N at the [1-10]-tilt Σ3 (112) coherent twin boundary in body-centered cubic W, interstitial, 1.36 solute atoms per nm²
functional: LAK + Landauer transport
remark: the same calculation in r2SCAN missed its lab check on pure metals' clean boundaries; the functionals differ widely on the added resistance; may not be converged
specific resistance added to the clean boundary's: 0.060 fΩ m²
specific resistance: 1.17 fΩ m²
mean electron reflection probability: 46.1 %
Landauer conductance per area: 0.3942 ×10¹⁵ S/m²

anatase TiO2 with 1 In for Ti and 1 Ta for Ti in 16 formula units, lowest arrangement found, stress-free, space group Pm
functional: r2SCAN+rVV10
remark: not checked against measurements
mean bond length of Ti: 1.949 Å
effective coordination number of Ti: 5.9
mean bond length of In: 2.089 Å
effective coordination number of In: 5.8
mean bond length of Ta: 1.962 Å
effective coordination number of Ta: 5.8

HfO<sub>2</sub>/SiO<sub>2</sub> gate stack on Si(001), Si atom (bonded to 1 O at 1.65 Å and 3 Si at 2.33 to 2.37 Å; bonded to the added O; 1.9 Å into the Si from the Si/SiO2 interface at the channel's upper face) at interstitial O (charge 0; 0.8 Å into the Si from the Si/SiO2 interface at the channel's upper face) in a stack
functional: PBEsol ΔSCF on HSE06 geometries
remark: atoms' shifts narrowly missed their lab check; one small model of the interface; the frozen core made Si's shifts 12% too large in test molecules
core-level Si 2p binding-energy shift (relative to the same atom without the defect): 0.67 eV
initial-state part of the Si 2p shift (relative to the same atom without the defect): 0.42 eV
final-state (screening) part of the Si 2p shift (relative to the same atom without the defect): 0.25 eV

ordered Mg<sub>0.75</sub>Cd<sub>0.25</sub>Te (P-43m), Be on the Cd site (BeCd), an ordered alloy, with the pure elements as reservoirs
functional: rev-vdW-DF2 with HSE06 band edges
remark: not checked against measurements
formation energy with Fermi level in mid gap: 0.28 eV
most stable charge with Fermi level in mid gap: 0.00 e

AlSb (F-43m), in tension along [100], other stresses relaxed
functional: r²SCAN
true tensile stress (at 30% tensile strain): 16.8 GPa
true tensile stress (at 32.5% tensile strain): 16.9 GPa
true tensile stress (at 33.8% tensile strain): 16.7 GPa
true tensile stress (at 35% tensile strain): 16.0 GPa

silyl-transfer reaction BBr<sub>3</sub> + Si<sub>2</sub>Cl<sub>6</sub> → BBr<sub>2</sub>SiCl<sub>3</sub> + SiBrCl<sub>3</sub> in the gas phase
functional: PW6B95-D3(BJ)//ωB97X-D3(BJ)
remark: not checked against measurements
reaction enthalpy at 298 K: -8.7 kJ/mol

MgF<sub>2</sub> surface with (110) orientation, ligand transfer F* + SiBr4 → Br* + SiFBr3, which hands Br to a top Mg atom (originally bonded to 5 F), 1.58 nm² cell
functional: r2SCAN+rVV10
remark: not checked against measurements
adsorption energy before reaction (negative if bound): -0.77 eV
reaction energy (from the separated reactants to the adsorbed products, before desorption): -0.61 eV

HfO2 (P42/nmc), Co on Hf's site
functional: DD-RSH-CAM
remark: a charge may not be stable; a further charge may be stable; this method missed its lab check
lowest stable charge: -4 e

IrSi (Pnma), Mo diffusing by the vacancy mechanism, on Ir's site, paired with a vacancy of Ir, axes b < a < c, rich limits set by the pure elements or spontaneous vacancies, ignoring other compounds
functional: optB86b-vdW on r2SCAN geometries
remark: the same calculation in r2SCAN missed its lab check; an upper bound; diffusion in real samples may be far faster
activation energy of diffusion with equilibrium vacancies (Ir-rich): 4.24 eV
activation energy of diffusion with equilibrium vacancies (Si-rich): 2.95 eV

hydroxylated h-La<sub>2</sub>O<sub>3</sub>(0001) with 10.0 OH nm⁻², B atom (in B2H6; bonded to 4 H) of reacted B2H6 (rearranged), coverage 0.83 per nm²
functional: r2SCAN on r2SCAN+rVV10 geometries
remark: one of several forms of this termination; the surface is metastable, as it has a lower form; other products may be lower
Bader charge of B (ground state): 1.75 e

F-43m AlAs containing 3.4×10²⁰ cm⁻³ of Se_As defects (1.56% of As sites), periodic array of neutral dopants, at the undoped r2SCAN lattice, no spin-orbit coupling
functional: HSE06 on r2SCAN geometries
remark: not checked against measurements
Fermi level above the conduction band edge: 0.222 eV

cleavage of the Ge–O bond of the germanium silicate cluster model GeF<sub>3</sub>-OSi(OH)<sub>3</sub> by OH⁻ in water, 3 further explicit waters, etchant at 1 mol/L, associative path
functional: ωB97M-V/SMD//B3LYP-D4
remark: this method missed its lab check
gas-phase electronic part of the Gibbs energy barrier at 25 °C: 89.0 kJ/mol
continuum solvation part of the Gibbs energy barrier at 25 °C: -54.0 kJ/mol
zero-point part of the Gibbs energy barrier at 25 °C: -1.4 kJ/mol
thermal enthalpy part of the Gibbs energy barrier at 25 °C: -3.9 kJ/mol
entropic (-TΔS) part of the Gibbs energy barrier at 25 °C: 9.8 kJ/mol